DFT results

fluorite-type PtSn<sub>2</sub> (space group Fm-3m, no. 225), substitutional Re impurity at the Sn site, 1 in 16
functional: rMS-RPBEl
density of states within about 0.4 eV of the Fermi level: 0.440 states/eV per atom
spin polarisation near the Fermi level: 0.36 %
net spin moment of the cell: 1.452 μB
largest spin moment on one atom: 1.106 μB

Mg<sub>2</sub>LaAg (space group F-43m, no. 216), substitutional Au impurity at the Mg site (next to 4 Ag and 4 Mg), 1 in 16
functional: HSE06
density of states within about 0.4 eV of the Fermi level: 0.501 states/eV per atom

Fe6Co2PdNi3 (space group P2/m)
functional: WC
density of states within about 0.4 eV of the Fermi level: 0.945 states/eV per atom
spin polarisation near the Fermi level: -42.68 %
largest spin moment on one atom: 2.631 μB

Nb<sub>4</sub>V<sub>3</sub>C<sub>2</sub>N<sub>5</sub> (space group Imm2, no. 44)
functional: BEEF-vdW
density of states within about 0.4 eV of the Fermi level: 0.567 states/eV per atom
spin polarisation near the Fermi level: 9.40 %
largest spin moment on one atom: 1.170 μB

NbPt<sub>6</sub>Sn (space group P4/mmm, no. 123), neutral H in an interstitial position, 32-atom cell
functional: r²SCAN
density of states within about 0.4 eV of the Fermi level: 0.563 states/eV per atom

Sc<sub>3</sub>Ru<sub>2</sub>Ni (space group P4/mmm, no. 123)
functional: PBEsol+SOC
density of states within about 0.4 eV of the Fermi level: 0.592 states/eV per atom

Y<sub>5</sub>SbSe<sub>4</sub> (space group C2/m, no. 12)
functional: LDA
density of states within about 0.4 eV of the Fermi level: 0.487 states/eV per atom

AlB<sub>2</sub> (space group P6/mmm, no. 191), substitutional Pt impurity at the Al site, 1 in 24
functional: r²SCAN
density of states within about 0.4 eV of the Fermi level: 0.131 states/eV per atom

AgCu<sub>2</sub>SbSe<sub>4</sub> (space group I-42m, no. 121), neutral Ag-on-Se antisite defect, 32-atom cell
functional: HSE06
density of states within about 0.4 eV of the Fermi level: 0.188 states/eV per atom

D019 WIr<sub>3</sub>, substitutional Pd impurity at the W site, 1 in 6
functional: PBEsol
density of states within about 0.4 eV of the Fermi level: 0.686 states/eV per atom

TaCrB2 (space group Pm)
functional: TASK
density of states within about 0.4 eV of the Fermi level: 0.458 states/eV per atom

Si6GeSn5 (space group Cm), neutral Si-on-Sn antisite (site 4 of 5), 36-atom cell
functional: r2SCAN+rVV10
density of states within about 0.4 eV of the Fermi level: 0.086 states/eV per atom